formula, case, method, remark, result
MoO2Cl2* → MoOCl2* + O* on Mo(110) precovered with 3.6 C2H5/nm², simulation cell of 1.12 nm² in the surface plane, optB88-vdW//rev-vdW-DF2, "the same calculation in rev-vdW-DF2 missed its lab check on clean surfaces' barriers; the layer rearranges into a higher form than its reference, and a lower one may exist", "energy of the transition state relative to the gas-phase reactant -4.64 eV; energy of the transition state less that on the clean surface, both relative to the gas 0.07 eV"
the reaction (CH3)3CNH2* → CH3C(CH2)(CH3)NH2* + H* on Ru(0001) precovered with 5.9 CH3 per nm², 1.02 nm² cell, optB88-vdW//rev-vdW-DF2, the same calculation in rev-vdW-DF2 missed its lab check on clean surfaces' barriers; any barrier to entering the layer is left out, energy of the transition state relative to the gas-phase reactant -0.16 eV